Within r2SCAN+rVV10, RbCrP2Se2S5 (C2) is found to have a rubidium electric field gradient (V_zz) of 2.89 ×10²¹ V/m², an EFG asymmetry parameter η at the Rb site of 0.49, a Rb quadrupolar coupling constant C_Q (absolute value) of 9.32 MHz, a highest NQR transition frequency for Rb of 4.84 MHz, a chromium electric field gradient (V_zz) of -0.165 ×10²¹ V/m² and an EFG asymmetry parameter η at the Cr site of 0.03.
Within r2SCAN+rVV10, rubidium lead hafnium telluride (Rb2PbHfTe4) (P2/m) is found to have a lead electric field gradient (V_zz) of 5.42 ×10²¹ V/m², an EFG asymmetry parameter η at the Pb site of 0.10, a hafnium electric field gradient (V_zz) of -14.5 ×10²¹ V/m², an EFG asymmetry parameter η at the Hf site of 0.12, a Hf quadrupolar coupling constant C_Q (absolute value) of 1179 MHz and a highest NQR transition frequency for Hf of 252 MHz.
Within r2SCAN meta-GGA, NbW2MoB4 (Amm2) is found to have a molybdenum electric field gradient (V_zz) of 3.26 ×10²¹ V/m², an EFG asymmetry parameter η at the Mo site of 0.52, a Mo quadrupolar coupling constant C_Q (absolute value) of 1.73 MHz and a highest NQR transition frequency for Mo of 0.497 MHz.
SnP2Se3S3 (R3) was studied in r2SCAN+rVV10, where its tin electric field gradient (V_zz) equals -1.09 ×10²¹ V/m², its EFG asymmetry parameter η at the Sn site equals 0.00, its selenium electric field gradient (V_zz) equals -41.5 ×10²¹ V/m², its EFG asymmetry parameter η at the Se site equals 0.96, its sulfur electric field gradient (V_zz) equals 17.2 ×10²¹ V/m² and its EFG asymmetry parameter η at the S site equals 0.99.